Calculated properties

Zn₂MgSe₃ [Cc, no. 9] by PBEsol with ACBN0's U's -> DFT+U band gap with Hubbard U values from ACBN0 3.13 eV